formula  space group  system  method  result
NaAcSbH  No. 187  +2% [0001] uniaxial strain  HSE06  lowest optical-branch frequency at the BZ center (negative for an imaginary mode) 60.86 1/cm
MgLa2Y  No. 99  (001)-plane biaxial strain: -0.8%  r²SCAN  lowest optical-branch frequency at the BZ center (negative for an imaginary mode) 63.20 1/cm
CsRb2Au3P2  R-3m  -  r²SCAN  lowest optical-branch frequency at the BZ center (negative for an imaginary mode) 39.03 1/cm; average high-frequency dielectric constant 6.487; polarization-averaged long-wavelength refractive index 2.547
Hf2ZrS4Se2  No. 156  -  rVV10  lowest optical-branch frequency at the BZ center (negative for an imaginary mode) 19.33 1/cm